Relaxed structures from a DFT study of an O vacancy near the interface of Al2SiO5 on GaN(0001)

They can include metastable forms and reference structures, such as a clean host or a free molecule. Learned potentials proposed many of the starting structures, and made any amorphous part.

A periodic cell (Al60Ga150H8N150O151Si30), relaxed in HSE06:
549
Lattice="11.037 11.47 0 -11.92 11.47 0 0.5053 -0.5656 23.5528" pbc="T T T"
N -1.207 7.845 0.018
N 7.252 8.559 0.043
N 1.03 10.126 0.023
N 3.17 12.381 0.032
N 0.471 1.662 0.088
N 2.711 3.938 0.068
N -3.414 5.556 0.063
N -6.497 6.329 0.106
N -4.23 8.649 0.077
N -10.491 10.127 0.081
N 9.384 10.848 0.099
N -2.071 10.89 0.095
N -8.32 12.381 0.056
N 0.084 13.127 0.065
N 2.29 15.435 0.118
N -3.83 17.006 0.117
N -1.608 19.291 0.099
Ga 3.692 7.504 0.518
Ga 8.01 12.147 0.528
Ga -3.445 12.214 0.52
Ga -6.503 12.908 0.528
Ga 4.962 12.945 0.476
Ga 1.433 5.276 0.61
Ga -1.602 6.015 0.589
Ga -7.865 7.567 0.611
Ga 0.589 8.328 0.606
Ga 5.891 9.815 0.555
Ga -5.641 9.872 0.595
Ga 2.85 10.538 0.575
Ga -8.671 10.557 0.63
Ga -1.22 14.45 0.62
Ga -4.364 15.198 0.58
Ga 7.129 15.205 0.569
Ga -7.385 15.931 0.55
Ga 4.074 15.992 0.625
Ga 0.991 16.754 0.65
Ga -2.017 17.433 0.626
Ga -0.786 2.995 0.672
Ga -4.746 6.861 0.677
Ga -2.507 9.111 0.717
Ga -11.816 11.374 0.741
Ga -0.294 11.391 0.707
Ga -9.664 13.647 0.698
Ga 1.822 13.654 0.702
Ga -5.194 18.268 0.65
Ga 0.159 19.787 0.697
Ga -2.971 20.519 0.729
N -3.874 3.743 2.527
N 3.639 7.546 2.506
N 0.574 8.323 2.549
N 5.864 9.869 2.522
N 2.783 10.604 2.539
N 8.033 12.143 2.501
N -3.438 12.156 2.508
N -6.517 12.906 2.505
N 4.974 12.91 2.468
N -4.334 15.21 2.549
N -7.399 15.951 2.532
N -0.784 2.976 2.608
N 1.438 5.287 2.559
N -1.647 6.039 2.551
N -4.735 6.82 2.61
N -7.863 7.569 2.588
N -2.517 9.105 2.633
N -5.631 9.881 2.561
N -8.722 10.618 2.588
N -0.322 11.373 2.631
N -9.621 13.656 2.622
N 1.874 13.659 2.629
N -1.217 14.442 2.592
N 4.084 15.971 2.581
N 0.999 16.761 2.607
N -2.084 17.497 2.591
N -5.189 18.271 2.6
N 0.126 19.799 2.625
N -2.967 20.557 2.648
N -11.824 11.375 2.657
Ga -2.565 2.459 3.175
Ga 2.762 3.991 3.184
Ga -0.327 4.769 3.2
Ga -3.418 5.525 3.188
Ga -6.523 6.295 3.187
Ga 4.957 6.268 3.169
Ga 1.897 7.057 3.199
Ga -1.191 7.817 3.208
Ga -4.307 8.611 3.214
Ga 7.165 8.584 3.215
Ga -7.394 9.349 3.21
Ga 4.099 9.326 3.164
Ga 1.021 10.106 3.21
Ga -2.108 10.906 3.218
Ga 9.354 10.883 3.241
Ga 6.277 11.645 3.174
Ga -5.189 11.657 3.191
Ga -8.27 12.393 3.217
Ga 3.22 12.386 3.187
Ga 0.1 13.17 3.241
Ga -2.998 13.94 3.173
Ga -6.085 14.69 3.184
Ga 5.399 14.69 3.169
Ga 2.318 15.463 3.209
Ga -0.766 16.221 3.223
Ga -3.864 16.987 3.199
Ga -1.642 19.273 3.248
Ga 0.536 1.696 3.26
Ga -10.474 10.112 3.261
Ga 1.442 18.525 3.265
N -2.551 2.458 5.13
N 2.752 3.988 5.143
N -0.326 4.76 5.144
N -3.425 5.523 5.139
N -6.528 6.293 5.143
N 4.952 6.284 5.13
N 1.881 7.061 5.146
N 4.085 9.344 5.13
N 6.282 11.647 5.134
N -5.194 11.657 5.15
N 3.202 12.397 5.149
N -2.989 13.939 5.138
N -6.085 14.699 5.142
N 5.397 14.694 5.126
N 0.546 1.694 5.203
N -1.202 7.831 5.154
N -4.317 8.602 5.161
N 7.162 8.593 5.166
N -7.404 9.358 5.169
N -10.488 10.122 5.207
N 1.001 10.12 5.161
N -2.105 10.899 5.162
N 9.367 10.886 5.186
N -8.284 12.404 5.175
N 0.106 13.17 5.191
N 2.308 15.459 5.167
N -0.771 16.228 5.175
N -3.867 16.996 5.159
N 1.427 18.533 5.207
N -1.65 19.299 5.196
Ga 0.097 -0.089 5.84
Ga 2.317 2.216 5.816
Ga -0.787 2.978 5.776
Ga -3.877 3.732 5.757
Ga 4.512 4.508 5.777
Ga 1.443 5.273 5.771
Ga -1.652 6.04 5.752
Ga -4.765 6.806 5.756
Ga 6.712 6.801 5.774
Ga -7.834 7.572 5.805
Ga 3.648 7.565 5.785
Ga 0.568 8.34 5.793
Ga -2.544 9.11 5.77
Ga 8.926 9.097 5.812
Ga -5.644 9.875 5.799
Ga 5.835 9.864 5.793
Ga -8.722 10.623 5.837
Ga 2.767 10.614 5.799
Ga -0.336 11.384 5.806
Ga -3.429 12.167 5.793
Ga 8.042 12.157 5.797
Ga -6.521 12.925 5.796
Ga 4.958 12.919 5.779
Ga 1.877 13.674 5.805
Ga -1.228 14.445 5.792
Ga -4.315 15.205 5.774
Ga 4.074 15.978 5.77
Ga 0.993 16.739 5.805
Ga -2.097 17.505 5.788
Ga 0.113 19.813 5.845
N -0.782 2.978 7.726
N -3.881 3.729 7.708
N 4.5 4.515 7.73
N 1.443 5.279 7.715
N -1.647 6.043 7.69
N -4.78 6.804 7.703
N 6.704 6.81 7.727
N -7.84 7.575 7.749
N 3.643 7.568 7.733
N 0.57 8.36 7.741
N -2.553 9.113 7.714
N 5.828 9.875 7.748
N -3.425 12.167 7.744
N 8.05 12.161 7.747
N -6.533 12.935 7.745
N 4.948 12.929 7.728
N -1.225 14.449 7.748
N -4.316 15.206 7.732
N 4.059 15.981 7.722
N -2.09 17.516 7.733
N 0.087 -0.09 7.803
N 2.309 2.217 7.786
N 8.924 9.102 7.768
N -5.654 9.881 7.752
N -8.734 10.624 7.802
N 2.755 10.617 7.763
N -0.355 11.387 7.768
N 1.867 13.672 7.779
N 0.994 16.75 7.754
N 0.119 19.836 7.799
Ga -0.318 4.765 8.32
Ga -3.431 5.534 8.264
Ga -1.213 7.842 8.302
Ga -4.319 8.588 8.334
Ga -3.872 17.009 8.309
Ga 0.527 1.703 8.389
Ga -2.541 2.477 8.364
Ga 2.747 4.019 8.403
Ga -6.543 6.285 8.379
Ga 4.943 6.286 8.392
Ga 1.882 7.058 8.369
Ga 7.148 8.591 8.385
Ga -7.408 9.337 8.432
Ga 4.073 9.332 8.418
Ga 0.985 10.146 8.419
Ga -2.128 10.88 8.404
Ga 9.346 10.88 8.43
Ga -5.195 11.672 8.363
Ga 6.276 11.665 8.363
Ga -8.278 12.403 8.415
Ga 3.206 12.391 8.395
Ga 0.084 13.169 8.39
Ga -2.984 13.943 8.39
Ga -6.097 14.727 8.366
Ga 5.378 14.718 8.351
Ga 2.308 15.474 8.387
Ga -0.771 16.233 8.358
Ga 1.442 18.536 8.395
Ga -1.653 19.303 8.378
Ga -10.491 10.147 8.485
N -3.416 5.546 10.182
N -1.201 7.844 10.222
N -3.856 17.026 10.234
N -2.528 2.503 10.327
N -0.309 4.768 10.258
N 4.934 6.268 10.347
N 1.866 7.059 10.303
N -4.332 8.57 10.266
N 7.131 8.591 10.336
N -5.196 11.7 10.297
N 6.273 11.7 10.297
N 5.365 14.739 10.301
N -6.108 14.751 10.313
N -0.76 16.234 10.307
N 4.475 17.734 10.334
N 1.442 18.54 10.331
N -1.628 19.299 10.32
N 0.512 1.701 10.351
N 2.724 4.029 10.382
N -7.406 9.31 10.389
N 4.068 9.309 10.374
N 0.959 10.19 10.407
N -2.168 10.872 10.376
N 9.302 10.887 10.405
N -8.277 12.399 10.382
N 3.212 12.382 10.366
N 0.067 13.17 10.367
N -2.972 13.955 10.362
N 2.287 15.474 10.358
N -10.503 10.185 10.506
Ga -1.646 6.067 10.74
Ga -3.886 3.801 10.814
Ga -4.77 6.781 10.815
Ga -2.1 17.517 10.848
Ga 2.291 2.218 10.892
Ga -0.767 3.028 10.945
Ga 6.709 6.786 10.889
Ga 0.541 8.349 10.863
Ga -5.624 9.878 10.893
Ga -6.509 12.95 10.926
Ga 4.967 12.946 10.946
Ga 1.862 13.665 10.871
Ga -4.321 15.272 10.858
Ga 4.493 4.522 11.042
Ga 1.394 5.319 10.996
Ga -2.573 9.035 10.971
Ga 8.905 9.05 11.015
Ga 5.828 9.901 10.959
Ga 2.773 10.587 11.049
Ga -0.441 11.405 11.029
Ga -3.46 12.17 11.01
Ga 7.997 12.215 10.979
Ga -1.217 14.487 10.979
Ga 4.048 15.984 11.024
Ga 0.982 16.779 10.954
Ga 0.128 19.808 10.954
Ga -7.845 7.531 11.101
Ga 3.612 7.528 11.065
Ga -8.659 10.61 11.118
Ga 11.034 11.428 11.054
H -2.426 8.796 12.478
H -2.882 20.279 12.521
O -1.681 5.798 12.561
O -4.684 6.36 12.588
O -5.292 10.207 12.607
O -3.919 3.856 12.67
O 0.783 8.307 12.658
O 5.861 10.392 12.685
O 1.849 13.447 12.734
O -4.315 15.284 12.706
O -2.145 17.146 12.683
O -5.088 17.876 12.673
O 2.265 2.07 12.754
O -0.323 3.191 12.808
O 3.536 7.046 12.824
O 3.04 10.375 12.849
O -6.424 13.273 12.786
O 5.023 13.339 12.815
O 0.721 16.981 12.844
O 0.476 19.694 12.786
O -0.437 0.412 12.901
O 4.195 4.15 12.928
O 1.088 5.477 12.912
O -8.129 10.485 12.886
O -0.843 11.834 12.903
O -3.513 12.479 12.916
O 7.861 12.6 12.865
O -0.769 14.652 12.885
O 3.661 15.646 12.885
O 3.095 18.58 12.889
Al -3.239 5.432 13.361
Al -4.761 13.701 13.395
Al 0.611 1.808 13.487
Al -0.509 4.842 13.519
Al 0.191 13.233 13.463
Al 6.659 13.801 13.451
Al -0.79 16.342 13.488
Al -3.734 16.918 13.508
Al -8.009 13.721 13.589
Al 3.424 13.67 13.615
Al 2.229 6.537 13.794
Al 1.628 18.247 13.752
Al 9.021 11.689 13.911
Al -2.355 11.558 14.005
Si 0.47 8.799 14.128
Si -4.972 9.978 14.129
O 8.027 10.161 14.087
Al -5.187 6.943 14.178
O -3.284 9.987 14.211
Si 6.339 10.128 14.177
Si 0.065 20.401 14.196
Al 6.363 7.09 14.269
Si 2.652 10.737 14.336
O -2.171 4.357 14.441
O -10.163 10.312 14.382
Si -8.601 10.837 14.369
Si 3.7 16.254 14.403
Si 4.354 4.745 14.463
O -3.409 6.844 14.541
O 1.074 10.279 14.456
O -1.472 20.497 14.5
O -5.498 8.544 14.634
O -1.017 8.626 14.594
O 5.872 8.666 14.646
O -3.796 18.591 14.579
O 3.305 12.215 14.666
O -8.39 12.396 14.673
O 5.611 5.621 14.837
O 5.022 17.025 14.832
Al -2.679 8.414 14.948
Al 8.788 8.716 14.916
O -3.15 16.039 14.908
O 1.346 7.612 14.957
O 3.006 5.46 15.094
O -5.468 11.101 15.137
O 0.581 13.126 15.083
O -4.739 13.868 15.05
O 6.573 14.189 15.123
O -7.71 14.705 15.144
O 3.425 14.746 15.094
O 2.428 17.068 15.085
O 0.693 19.146 15.099
O 0.76 1.749 15.158
O -0.736 16.885 15.214
O 5.866 11.224 15.254
O -0.276 5.429 15.45
O 9.17 12.295 15.476
O -1.919 11.934 15.642
O 3.218 10.16 15.796
O -7.974 10.261 15.828
Si -1.696 4.672 15.932
Si -2.135 16.403 16.041
Al 4.482 11.526 16.233
Al 0.503 6.799 16.325
Al -0.398 18.376 16.424
O 8.547 9.245 16.5
Al 0.438 12.238 16.514
Al 1.09 0.91 16.565
O -3.055 8.699 16.584
Al -6.358 10.977 16.615
Si -5.11 13.869 16.558
Si 6.154 14.065 16.627
O -1.366 3.294 16.744
Al -8.082 13.752 16.692
Al 2.865 14.034 16.748
O -2.563 5.654 16.798
O -6.459 12.897 16.823
O 4.708 13.287 16.832
O 1.727 3.606 16.948
O -10.716 10.653 16.865
Al 2.227 16.639 16.914
O -2.216 17.803 16.9
O 1.277 15.07 16.953
O -1.761 15.193 16.993
Al 2.877 4.963 17.053
O 0.57 10.554 17.118
O 2.189 12.408 17.149
Al 8.988 12.839 17.059
O -0.345 7.975 17.215
O -9.193 12.493 17.241
Al -2.26 12.462 17.259
O -5.313 15.282 17.259
Al 2.427 10.547 17.432
Al -8.872 10.684 17.374
O -3.944 13.11 17.42
O 6.127 15.591 17.373
O 0.957 17.757 17.42
O -0.75 19.751 17.431
O 1.684 6.256 17.456
O 7.236 13.225 17.528
Al 0.215 3.264 17.632
O -5.294 9.77 17.619
O 4.023 6.376 17.671
O -0.594 13.036 17.687
O 3.448 15.491 17.722
O 3.397 18.281 17.698
O 4.04 3.686 17.817
Al -0.253 14.767 17.767
O -0.112 1.438 17.868
O 6.819 6.826 17.907
Si -3.947 8.828 17.861
Al -3.795 5.5 17.957
O -4.753 7.151 17.957
Si 0.166 9.231 18.029
Si 8.225 9.671 17.981
O 4.122 10.776 17.994
Si -0.085 21.033 18.017
O 6.674 9.952 18.193
O -7.36 10.867 18.214
O 8.939 11.251 18.204
O 1.864 8.99 18.3
O -9.502 9.16 18.264
Al -3.353 18.26 18.303
Si 5.379 6.72 18.55
Al 1.865 18.898 18.471
Si -6.314 7.039 18.635
Al 2.651 7.351 18.553
Al -6.31 15.319 18.675
Al 4.876 15.512 18.709
O -2.68 11.633 18.772
O 8.74 8.439 18.91
O -0.248 4.15 19.044
Al 5.218 9.839 19.019
O 4.652 8.112 19.175
O -0.823 9.618 19.2
Al -4.112 12.903 19.237
O -0.687 21.84 19.232
O -2.17 2.303 19.289
O -2.923 4.87 19.332
Al -6.181 10.148 19.272
Al 10.256 11.785 19.267
O -2.953 16.836 19.297
Al 7.116 13.279 19.438
O -0.537 15.503 19.362
O 4.984 17.111 19.405
O -6.626 8.381 19.48
Al -2.487 10.061 19.483
Si -1.716 3.878 19.635
O 5.444 5.412 19.581
O 5.668 14.259 19.602
O -5.006 11.424 19.733
O -5.537 14.057 19.68
O -2.862 14.108 19.747
Si -2.136 15.578 19.799
O 2.102 6.889 20.103
O 1.668 18.431 20.06
O 6.948 11.756 20.244
O 5.429 9.946 20.872
O -0.803 0.877 21
O -1.311 3.648 21.236
O -2.116 7.597 21.222
O -3.421 10.006 21.154
O -6.135 10.157 21.208
O 1.324 11.046 21.25
O 1.41 2.564 21.307
O 6.416 7.403 21.254
O -1.285 12.323 21.309
O 7.311 13.857 21.299
O 1.031 14 21.33
O -7.323 14.135 21.313
O 1.95 16.176 21.312
O 2.282 4.73 21.362
O -0.009 5.932 21.368
O -5.142 7.57 21.409
O 0.34 8.563 21.446
O 2.997 9.009 21.366
O -8.563 9.074 21.402
O 8.078 9.736 21.384
Si 6.817 10.707 21.432
O -10.164 11.106 21.359
Si -4.742 11.089 21.435
O -4.309 12.864 21.433
O 4.167 14.01 21.441
Si -5.668 14.245 21.442
O -1.788 15.341 21.429
O -2.471 18.657 21.361
Al 5.785 5.748 21.498
Si 2.559 6.335 21.521
O 4.165 6.613 21.502
Al 4.677 8.401 21.532
Al 0.053 15.644 21.521
O -5.117 15.772 21.487
O 6.002 16.029 21.481
O -0.011 17.511 21.537
Si 1.939 17.806 21.523
O 3.592 18.186 21.539
O -0.209 20.118 21.478
Al 0.431 4.236 21.593
Al -6.888 8.525 21.573
Al -2.449 13.552 21.58
Si 5.76 14.456 21.565
Al -2.038 2.064 21.658
Al 7.984 8.037 21.691
Al 0.37 12.414 21.718
Al 0.833 0.991 21.787
Al 3.035 3.194 21.777
Al -5.862 6 21.771
Si -0.642 7.324 21.797
Al -3.6 8.263 21.777
Si 1.573 9.566 21.798
Al 2.621 14.645 21.832
Si -9.97 9.601 21.862
Si -0.989 18.759 21.904
H -2.962 4.997 22.598
H 9.886 10.21 22.634
H -1.528 10.351 22.629
H -7.864 11.786 22.591
H 3.608 11.84 22.567
H -3.332 16.428 22.651
N 6.744 11.083 23.225
N 2.343 6.512 23.342
N -4.698 11.063 23.309
N -5.6 14.081 23.374
N 5.879 14.17 23.43
N 1.895 17.984 23.42
N -2.029 1.9 23.51
N 0.208 4.163 23.522
N 5.527 5.661 23.507
N -6.859 8.746 23.546
N 4.68 8.715 23.469
N -2.499 13.441 23.514
N -0.188 15.623 23.525
